First-principles data

formula & symmetry & functional & result \\
\hline
Ag$_2$MnPuO$_6$ & P-1, #2 & r2SCAN+U & silver 4d occupation number per atom 9.8; Ag 4d-band center vs. VBM (occupied states) -1.85 eV; manganese 3d occupation number per atom 4.9; Mn 3d-band center vs. VBM (occupied states) -3.80 eV; plutonium 6d occupation number per atom 1.7; Pu 6d-band center vs. VBM (occupied states) -4.51 eV \\
Sr$_2$IrN & I-42d, #122 & r2SCAN+rVV10 & ΔE$_f$ -0.58 eV per atom \\
PbF$_4$ & I4/mmm, #139 & r2SCAN+rVV10 & ⟨q$_{Bader}$⟩(Pb) 2.55 e; ⟨q$_{Bader}$⟩(F) -0.64 e \\
C3H8N4O2 & P21/c & r2SCAN+rVV10 & ⟨q$_{Bader}$⟩(C) 0.70 e; ⟨q$_{Bader}$⟩(H) 0.21 e; ⟨q$_{Bader}$⟩(O) -0.56 e; ⟨q$_{Bader}$⟩(N) -0.67 e \\
Zr$_6$RhBi & Pm-3, #200 & DFT-r2SCAN & unscreened plasma energy of the conduction electrons 3.04 eV; lowest plasmon energy 16.47 eV; −ε′/ε″ (633 nm) 0.59; opaque-surface solar absorptance α$_{sol}$ 34 %; VLT (10 nm film) 23 %; average interband contribution to Im(ε) in the 800–2500 nm range 56 \\
C$_{14}$H$_{10}$FNOS & P-1, #2 & r2SCAN+rVV10 & splitting of the top two valence bands 0.15 eV \\
MgHf4SnC2 & P-6m2 & DFT-r2SCAN & 11 component of the elastic stiffness tensor in Voigt notation 264 GPa; 12 component of the elastic stiffness tensor in Voigt notation 70.7 GPa; 13 component of the elastic stiffness tensor in Voigt notation 53.5 GPa; 33 component of the elastic stiffness tensor in Voigt notation 226 GPa; 44 component of the elastic stiffness tensor in Voigt notation 56.3 GPa \\
Zr$_2$Pd$_3$Pt$_4$ & C2/m, #12 & DFT-r2SCAN & NN Pt–Pt separation 2.78 Å; shortest Zr–Pd distance 2.78 Å; shortest Pd–Pt distance 2.80 Å; shortest Zr–Pt distance 2.80 Å \\
RbAgI$_4$ & C2/m, #12 & r2SCAN+rVV10 shifted to the HSE06 gap & refractive index in the long-wavelength limit 2.38; optical permittivity ε$_{opt}$ 5.65; birefringence in the long-wavelength limit 1.237; Δn(589 nm) 3.744; threshold energy for direct absorption of 1 per micrometer 2.06 eV; calculated offset of the absorption onset above the band gap 0.10 eV \\
Pb$_4$MnSb$_3$O$_{13}$ & Cm, #8 & r2SCAN+U & antimony 5s occupation number per atom 0.7; Sb 5s-band center vs. VBM (occupied states) -9.21 eV; antimony 5p occupation number per atom 1.1; Sb 5p-band center vs. VBM (occupied states) -5.84 eV; oxygen 2p occupation number per atom 5.0; O 2p-band center vs. VBM (occupied states) -3.48 eV \\
KPt4B4 & I4/m & DFT-r2SCAN & volume per atom 13.8 Å³/atom \\
Ag$_2$PSe$_3$ & P2$_1$2$_1$2$_1$, #19 & DFT-r2SCAN & 11 component of the elastic stiffness tensor in Voigt notation 72.1 GPa; 12 component of the elastic stiffness tensor in Voigt notation 26.9 GPa; 13 component of the elastic stiffness tensor in Voigt notation 21.0 GPa; 22 component of the elastic stiffness tensor in Voigt notation 57.5 GPa; 23 component of the elastic stiffness tensor in Voigt notation 23.6 GPa; 33 component of the elastic stiffness tensor in Voigt notation 40.4 GPa \\
1:2 ordered perovskite Ba$_3$CoNb$_2$O$_9$ & - & DFT-HSE06 & calculated band gap 3.25 eV \\
La$_4$BiPSe$_2$ & P2/m, #10 & r2SCAN+rVV10 & centroid of the occupied Bi 6p PDOS (E$_F$ = 0) -2.24 eV; phosphorus 3p occupation number per atom 3.8; centroid of the occupied P 3p PDOS (E$_F$ = 0) -2.61 eV; selenium 4p occupation number per atom 4.5; centroid of the occupied Se 4p PDOS (E$_F$ = 0) -4.18 eV \\
FeTaO$_4$ & Pbcn, #60 & r2SCAN+U shifted to the HSE06 gap & RI at 589 nm (along a) 2.34; refractive index at 589 nm for light polarized along b 2.28; c-axis refractive index at 589 nm 2.36 \\
Nb$_2$InB & P6$_3$/mmc, #194 & DFT-r2SCAN & real permittivity ε′ at 633 nm 8.2; imaginary part of the relative permittivity at 633 nm 17 \\